Computed values

r²SCAN+rVV10 predicts that a C atom (bonded to 3 H and N; C-N 1.45 Å; one of 2 alike) of intact adsorbed Hf(NEtMe)4 on fluorinated monoclinic HfO2(-111), with 18.3 F per nm² (coverage 0.76 per nm²) (remark: the surface is metastable, as it has a lower form; a bond of the surface opens) has a shortest bond length C-H of 1.09 Å, a longest bond length C-H of 1.10 Å and a height above the adsorbate-free surface's top heavy atom of 5.4 Å.
ωB97M-V//ωB97X-D3(BJ) predicts that the metathesis reaction BBr(CH2CH3)2 + Zn(C2H5)2 → B(CH2CH3)3 + Zn(C2H5)Br in the gas phase (remark: not checked against measurements) has an activation enthalpy at 298 K (from separated reactants, singlet path) of -3.0 kJ/mol.